formula & system & theory & remark & result \\
\hline
bare Si(100), with buckled dimers (p(2×2)) & etch step Cl2(g) → 2 Cl (each on 1 Si) (Cl2 breaking its Cl-Cl bond), 1.18 nm² cell & r²SCAN+rVV10 & not checked against measurements; no saddle was found & activation barrier relative to the initial state 0.00 eV \\
α-cristobalite SiO2(101) with 4.9 single silanols per nm² & reaction O-H* + GaMe3 → O-GaMe2* + CH4 (first ligand exchange), 1.63 nm² cell & ωB97M-V//r²SCAN+rVV10 with a CCSD(T) cluster correction & r2SCAN+rVV10 missed its lab check on barriers & forward reaction barrier from the adsorbed state 0.92 eV; transition state energy with respect to the isolated reactants 0.12 eV; E_b,rev referenced to the adsorbed products 1.78 eV; overall energy barrier including desorption (largest rise from any state to a later one) 0.92 eV \\
β-Si3N4(0001) with 6.0 OH and 6.0 NH per nm² & reaction aniline → NHPh* + H* (by N-H scission, opening one of the surface's Si-N bonds), 1.50 nm² cell & HSE06-D3(BJ)//r²SCAN+rVV10 & r2SCAN+rVV10 missed its lab check on barriers; the slab has a lower form & transition-state energy relative to the adsorbed state 2.79 eV; TS energy relative to separated reactants 1.96 eV \\
H-covered Si(001)-2×1 & reaction SnCl2(g) + H* → SnHCl2* (insertion in a surface bond) at a surface Ge atom next to Ge, 2.36 nm² cell & r²SCAN+rVV10 & not checked against measurements & barrier height ΔE‡ referenced to the adsorbed reactant state 1.39 eV; E_TS relative to the separated reactants 0.72 eV; reverse barrier 1.39 eV; overall reaction barrier, taken as the largest uphill energy difference from any earlier to any later state 1.39 eV \\
H/Ge(001)-(2×1), H-covered everywhere but the reaction site & reaction SiH2Cl2(g) → SiH2Cl* + Cl* (dissociative adsorption) at the two atoms of one dimer (bare Ge and bare Ge), surface supercell of 2.56 nm² & HSE06-D3(BJ)//r²SCAN+rVV10 with a ωB97M-V cluster correction & r2SCAN+rVV10 missed its lab check on barriers & forward reaction barrier from the adsorbed state 0.50 eV; transition state energy with respect to the isolated reactants -0.06 eV; reverse barrier 1.63 eV; energetic span of the reaction path (largest rise from any state to a later one) 0.50 eV \\
α-AlF3(01-12), five-coordinated site & ligand transfer F* + GaCl3 → Cl* + GaFCl2, which hands Cl to a top Al atom (originally bonded to 5 F), cell area 1.92 nm² & ωB97M-V//r²SCAN+rVV10 & r2SCAN+rVV10 missed its lab check on barriers; no saddle was found; the ligand ends on another atom & intrinsic barrier from the adsorbed state 2.48 eV \\
clean GaN(0001) 2x2, Ga adatom model & reaction Al(CH3)3(g) → Al(CH3)2* + CH3* (dissociative adsorption; Al(CH3)2 goes to the Ga rest atom and CH3 to the Ga adatom) at an adatom and the nearest rest atom (bare Ga and bare Ga), surface supercell of 1.05 nm² & ωB97M-V//r²SCAN+rVV10 & r2SCAN+rVV10 missed its lab check on barriers; a higher saddle may lie on the way; the saddle covers only a later part of the step & activation barrier from the start of the path 0.01 eV; transition state energy with respect to the isolated reactants -1.88 eV; reverse barrier 0.19 eV; energetic span of the reaction path (largest rise from any state to a later one) 0.01 eV \\
clean (110) surface of molybdenum & reaction C2H3O* → CH3* + CO* at a full inhibitor layer of acetic acid (bound by AcOH → C2H3O* + O* + ½ H2; 3.9 per nm²), supercell area of 1.54 nm² & rev-vdW-DF2//r²SCAN+rVV10 & r2SCAN+rVV10 missed its lab check on layers' densities and losses & E_a 1.31 eV \\
amorphous HfO2 surface with an OH density of 6.7 nm⁻² & reaction O-H* + Ru(PhEt)(Et-chd) → O-Ru(Et-chd)(PhEt·H)* (Ru(PhEt)(Et-chd) = (1-ethyl-1,4-cyclohexadiene)(ethylbenzene)ruthenium), supercell area of 1.19 nm² & rev-vdW-DF2//r²SCAN+rVV10 & r2SCAN+rVV10 missed its lab check on barriers; a lower path may exist; crowded by its periodic images; one patch of a glass that a learned potential made & transition-state energy relative to the adsorbed state 1.98 eV; TS energy relative to separated reactants 0.83 eV \\
clean (100) surface of TiN & reaction BuNH2 → C4H10N* + H* (by N-H scission, with the H going to the surface's N; BuNH2 = butylamine), supercell area of 1.16 nm² & r²SCAN+rVV10 & this method missed its lab check on barriers & transition-state energy relative to the adsorbed state 1.03 eV; TS energy relative to separated reactants -0.31 eV \\
clean monoclinic ZrO2(-111) & reaction SiMe3(NMe2) → SiMe3* + NMe2* (dissociative adsorption), surface supercell of 1.33 nm² & RPBE//r²SCAN+rVV10 & r2SCAN+rVV10 missed its lab check on barriers; a lower path may exist & forward reaction barrier from the adsorbed state 1.48 eV; transition state energy with respect to the isolated reactants 1.78 eV; reverse barrier 0.71 eV; energetic span of the reaction path (largest rise from any state to a later one) 1.78 eV \\
4H-SiC(0001), with one OH on each top Si atom & etch step (*C)3Si(OH) + HCl(g) → (*C)2SiCl(OH) + *CH (HCl breaking the Si-C back bond), 0.98 nm² cell & rev-vdW-DF2//r²SCAN+rVV10 & r2SCAN+rVV10 missed its lab check on barriers; on the hexagonally stacked one of this polytype's two terraces & ΔE‡ relative to the adsorbed reactants 3.69 eV; barrier height relative to the separated reactants 3.39 eV; reverse barrier 0.62 eV \\
(0001)-oriented α-Al2O3 with a hydroxylated surface, 15.3 bridge-bonded OH per nm² & reaction O-H* + MoOCl4 → O-MoOCl3* + HCl (first ligand exchange), surface supercell of 1.37 nm² & r²SCAN+rVV10 & this method missed its lab check on barriers; a lower path may exist & energy barrier measured from an intermediate 0.48 eV; transition state energy with respect to the isolated reactants -0.40 eV; backward barrier from an intermediate 0.73 eV; overall energy barrier including desorption (largest rise from any state to a later one) 0.92 eV \\